At the WC level, TiNi2Al (P6_3/mmc, #194) shows a formation energy of -0.58 eV per atom.

According to DFT-PBEsol, CdZn7S5Se3 (P3m1, #156) has a formation energy of -0.72 eV per atom.

According to hybrid DFT (HSE06), Sc3Si (Pm-3m, #221) has a formation energy of -0.31 eV per atom.

According to DFT (r2SCAN), TiIrAs (P-62m, #189) has a formation energy of -0.74 eV per atom.

At the hybrid DFT (HSE06) level, C4Nb7Mo (P3m1, #156) shows a formation energy of -0.60 eV per atom.

According to DFT (LDA), Mg3RhCd2 (P4/mmm, #123) has a formation energy of -0.29 eV per atom.

According to PET-MAD-S 1.6 (machine-learned potential), TiNb2CN2 (I4/mmm, #139) has a formation energy of -1.24 eV per atom.

According to rev-vdW-DF2, Cu2CdSnSTe3 (Cm, #8) (remark: doubtful: it includes the strain energy of another functional's geometry) has a formation energy of -0.24 eV per atom.

At the DFT-PBEsol level, Y2TiMoO8 (I-4, #82) shows a formation energy of -3.07 eV per atom.

According to DFT (r2SCAN), SrAu4P2 (R-3m, #166) has a formation energy of -0.31 eV per atom.

At the DFT (r2SCAN) level, MoZn2Ga (P4/mmm, #123) shows a formation energy of -0.04 eV per atom.

According to rVV10, Hf2SnS4Te2 (Cm) has a formation energy of -1.00 eV per atom.

At the SevenNet-0 (machine-learned potential) level, Co2Sn2Ge (P-3m1) (remark: doubtful: it relaxed to a cell whose proportions differ from the given one's by over 8%) shows a formation energy of -0.10 eV per atom.

According to DFT (r2SCAN), Li2LaBiSeS3 (Pm, #6) has a formation energy of -1.45 eV per atom.

At the GAM level, Cu4Al (Cmmm, #65) shows a formation energy of 0.25 eV per atom.

At the r2SCAN+D3(BJ) level, silver tricyanomethanide (Ima2, #46) shows a formation energy of 0.46 eV per atom.